DFT results

Crystal	Symmetry	Case	Functional	Mean atomic volume [Å^3/atom]
ZrVPt4Ga2	No. 187	periodic 1/1 multilayer	DFT-LDA	15.7